| compound | space group | theory | remark | ΔH_f [eV per atom] |
|---|---|---|---|---|
| ZnRh3Ca2 | R-3m, No. 166 | HSE06 | doubtful: it includes the strain energy of another functional's geometry | -0.53 |